Formula & Space group & System & Theory & Remark & Result & measured \\
\hline
MgFe2CrO6 & Ima2 & - & DFT-r2SCAN & - & largest atom-resolved magnetic moment 3.77 μ_B; saturation magnetisation μ_0M_s 0.00 T; energy gain of the FM state over the most stable alternative spin configuration -226 meV per magnetic atom & - \\
HfO$_{2}$ & #194 & - & DFT-r2SCAN & - & formation energy from the elements -3.54 eV/atom & HfO2 (phase not stated): formation enthalpy -1146 kJ/mol \\
La$_{2}$O$_{9}$Tm$_{4}$ & #148 & - & DFT-HSE06 & 4f levels left out & calculated E$_{g}$^dir 4.88 eV & - \\
Fe3Co4B & Cmcm & - & DFT-PBE & - & largest atom-resolved magnetic moment 2.62 μ_B; saturation magnetisation μ_0M_s 1.85 T; abs((N_↑ − N_↓)/(N_↑ + N_↓)) at E$_{F}$ 49 %; energy gain of the FM state over the most stable alternative spin configuration 86 meV per magnetic atom & - \\
ClPtS & #12 & - & r2SCAN+D4 & - & atomic volume 22.2 Å³/atom & - \\
CaN$_{2}$SrZn & #107 & - & DFT-r2SCAN & - & atomic volume 17.6 Å³/atom & - \\
CEuSi$_{2}$W$_{2}$ & #123 & - & DFT-r2SCAN & - & total magnetic moment per atom 1.10 μB/atom & - \\
Ca5Mn2O7 & Immm & - & DFT-HSE06 & - & spin-alignment-induced bandgap narrowing in HSE06 0.76 eV; FM-state bandgap (HSE06) 3.36 eV & - \\
H$_{6}$Mg$_{4}$Pt$_{3}$ & #229 & - & DFT-r2SCAN & - & crystallographic density D$_{x}$ 8.29 g/cc; energy relative to the most stable decomposition products -60 meV per atom; E$_{coh}$ 3.47 eV/atom; Fermi-level density of states 0.13 per eV per atom & - \\
KO$_{6}$TaTe & #115 & non-spin-polarized & r2SCANh & - & calculated E$_{g}$^dir 3.00 eV; crystallographic density D$_{x}$ 5.49 g/cc & - \\
AuInTe$_{2}$ & #121 & - & r2SCAN+rVV10 & - & crystallographic density D$_{x}$ 7.05 g/cc; energy relative to the most stable decomposition products 7 meV per atom; E$_{coh}$ 3.14 eV/atom & - \\
Cl$_{3}$Lu & #12 & - & DFT-HSE06 & - & calculated E$_{g}$ 6.45 eV & - \\